DFT results

methylated amorphous SiO2 (a model of SiOCH), with 2.8 Si-CH3 and 1.4 OH per nm², reaction O-H* + IMe → O* and (IMe·H)* (IMe = 1,3-dimethylimidazol-2-ylidene), 1.45 nm² cell
functional: r2SCAN+rVV10
remark: this method missed its lab check on barriers; one patch of a glass that a learned potential made; the slab may have a lower form
barrier height measured from the adsorbed state: 0.00 eV
transition-state level, with the zero of energy at the separated reactants: -1.25 eV